| compound | system | method | remark | result |
|---|---|---|---|---|
| ferroelectric Pca2_1 HfO2(001) film sandwiched between N-terminated ZrN(111) electrodes under short-circuit conditions | monodomain film of 8 cation layers, rocksalt ZrN electrodes strained to the film lattice, sharp interfaces, P relative to cubic fluorite | TASK on r2SCAN+rVV10 geometries | the same calculation in r2SCAN+rVV10 missed its lab check; the electrode is strained by up to 6.9%; an electrode reconstructed; includes any change in the interface's bonding | n-type SBH difference between polarization states (away from minus toward the electrode) -1.33 eV |
| CaZrO3 crystallized in a perovskite lattice | epitaxial (001) film at +3% misfit strain, monoclinic Cc | HSE06 on r2SCAN+rVV10 geometries | not checked against measurements | calculated band gap E_g 5.93 eV |
| interstitial Cl in amorphous In-Ga-Zn oxide (In:Ga:Zn = 1:1:2) | at a site where it rests at charge -1 as a chloride ion, with Cl bonded to Zn at 2.46 Å, Zn at 2.56 Å, Zn at 2.61 Å, In at 2.72 Å, Fermi level at the conduction band minimum, against ½Cl2 | HISS | a learned potential made the glass; not checked against measurements; one site in one model | charged-state formation energy (q = -1) -1.33 eV |
| silicon-I | Re at an interstitial site, charge-state-specific ground-state geometry | r2SCAN meta-GGA | - | relaxation volume in charge state 0 -0.1 Å^3; strain derivative of the formation energy in charge state 0 under tensile biaxial strain in the (001) plane 0 meV/%; slope of defect formation energy vs. axial tensile strain, uniaxial stress in the [110] direction, q = 0 0 meV/% |
| third transition state in the aqueous cleavage of the Si-F bond of Si(OH)3-F by water (helped by F⁻) | 3 further explicit waters, etchant at 1 mol/L, associative path; at this point: Si-F breaks and H transfer | ωB97M-V/SMD//B3LYP-D4 | - | bond order (Wiberg) of the Si–F linkage to the departing fragment 0.23; IAO net charge q(Si) of the central atom 1.91 e; IAO charge on the leaving F -0.69 e |
| gas-phase reaction CH3CH2OH + Si(OH)(OSiH3)3 → H2O + Si(OSiH3)3(OCH2CH3) | second reactant: a molecular model of a lone silanol; surface modeled: silica | transition-state theory with Eckart tunneling on ωB97M-V//ωB97X-D3(BJ) | not checked against measurements | log₁₀ reaction probability per collision (100 °C, high-pressure limit) -18.0; log₁₀ reaction probability per collision (200 °C, high-pressure limit) -15.9; log₁₀ reaction probability per collision (300 °C, high-pressure limit) -14.5; log₁₀ reaction probability per collision (400 °C, high-pressure limit) -13.4 |
| superlattice of alternating (110) layers of rock-salt MgO and CaO | period of 1 + 1 cation planes, relaxed to zero stress, P4/mmm symmetry, axes a_pc ≤ b_pc | r2SCAN+rVV10 | this method missed its lab check | a-axis soft-mode frequency 131 cm^-1; soft-mode frequency ω_s in the b direction 131 cm^-1; c-axis soft-mode frequency 112 cm^-1; proportion of the ionic dielectric response along a arising from the soft phonon 0.93; soft-mode fraction of the ionic dielectric tensor component ε_ion,bb 0.93; soft-mode fraction of the ionic dielectric constant along c 0.96 |
| rutile (titanium dioxide) | Cu on the Ti site, charge 0, spin 3/2, about C1 symmetry, nucleus: Cu with 6 O at 1.96 to 1.99 Å, part of the defect and with the most spin | DD-PBE0 on HSE06 geometries | transition-metal guests' couplings missed their lab check; a lower, rearranged state exists; the orbital term is left out, and may be large | b(⁶³Cu) in A∥ = a + 2b -9.07 MHz |
| bond cleavage in gaseous TaHCl3⁻ yielding TaCl3⁻ and a neutral H atom | - | ωB97M-V//ωB97X-D3(BJ) | not checked against measurements; a ground state's spin is unsure | reaction energy for dissociation at 0 K 3.24 eV |
| TS of the protolysis Ga(C2H5)3(g) + CH3OH(g) → Ga(C2H5)2(CH3O)(g) + C2H6(g) | on the singlet potential energy surface | ωB97X-D3(BJ) | - | H-C distance (forming bond) 1.45 Å; Mayer bond order of the developing hydrogen–carbon bond 0.39 |
| gas-phase dissociation La(CF3)2⁺ (rearranged) → La(CF3)⁺ (rearranged) + CF3 | - | ωB97M-V//ωB97X-D3(BJ) | not checked against measurements | reaction energy for dissociation at 0 K 2.96 eV |
| amorphous indium-zinc oxide (2:1 In:Zn) | H on metal at an O vacancy holding one H (charge -1; with two electrons trapped on metals) | LAK on r2SCAN geometries | such values missed their lab check, which had only other elements; a learned potential made the glass; most sites may ionize in a larger cell; some sites aren't minima in HSE06; most sites include a lasting rearrangement of the glass; most sites are probably less stable than at charge +1 | arithmetic mean of the ²H C_Q magnitudes at 4 sites 0.058 MHz; minimum magnitude of the ²H quadrupolar coupling constant C_Q over 4 sites 0.054 MHz; highest absolute value of C_Q(²H) across 4 sites 0.064 MHz; ²H NQCC (C_Q) magnitude scatter (1σ, N = 4 sites) 0.005 MHz |